Computed values

PBEsol gives the (010) surface of Mg2CdS3 (Fdd2) (6.0 Å film) a γ_surf of 0.57 J/m^2.
HSE06 predicts that the point defect Na_Mo in MoP (molybdenum phosphide) (#156) (on 1 of 18 sublattice sites) has a near-Fermi-level density of states (DOS, window half-width ≈ 0.4 eV) of 0.290 states/eV per atom.
r2SCAN predicts that V substituting for Mo in MoN (P3m1) (1 in 18) has a unit-cell edge length a of 2.856 Å, a c of 2.828 Å, a mean dopant-site bond length (CN = 6) of 2.129 Å and a relative variation of the volume per atom of -0.835 %.
r2SCAN+rVV10 gives the point defect F_O (site 1 of 2) in CaNi4O8 (#166) (on 1 of 16 sublattice sites) a cell spin magnetic moment of 5 μ_B and a maximum local spin moment of 1.673 μ_B.
r2SCAN predicts that LiBa4Ta3O12 (#229) has a unit-cell edge length a of 8.217 Å.
DD-RSH-CAM predicts that Cs2GeF2Br4 (#139) has a theoretical bandgap energy of 5.48 eV.
PBEsol predicts that IrRhNi2 (I-4m2) has a K_0 of 291 GPa.
PBEsol predicts that an atomically thin sheet of Bi4Sb2SeTe8 has an ionization potential (IP) of 5.15 eV.
HISS gives the (1 0 0) face of Pd8SbSe2 (#12) (13.9 Å slab) (remark: doubtful: the k-mesh, or the interpolation on it, may be too coarse) an E_vac − E_F of 4.95 eV.
PET-OMAD-S (machine-learned potential) gives LaWO4 (C2/c) a mean atomic volume of 13.7 Å^3/atom.
SG4 gives Sn substituting for Pt in PtIn2 (Fm-3m) (12.5% Sn) a near-Fermi-level density of states (DOS, window half-width ≈ 0.4 eV) of 0.366 states/eV per atom.
PBEsol gives In substituting for Zn in BaPtZn (P63/mmc) (1 in 12) a near-Fermi-level density of states (DOS, window half-width ≈ 0.4 eV) of 0.469 states/eV per atom.
PBEsol gives the (11-20) surface of Ca2NiCu (R3m) (8.1 Å film) a γ_surf of 0.92 J/m^2.
r2SCAN predicts that MgZr2Sn (#139) has a unit-cell edge length a of 4.363 Å, a c of 9.109 Å, a crystal density of 6.235 g/cc, a ⟨d_NN⟩ of 3.085 Å and a minimum interatomic distance of 3.085 Å.
PBEsol gives the (11-20) face of La3ZnN (#167) (3.5 Å slab) a near-Fermi-level density of states (DOS, window half-width ≈ 0.2 eV) of 0.995 states/eV per atom.
HSE06 gives the (010) surface of TaNbMoP3 (Cm) (6.5 Å film) a near-Fermi-level density of states (DOS, window half-width ≈ 0.2 eV) of 0.464 states/eV per atom.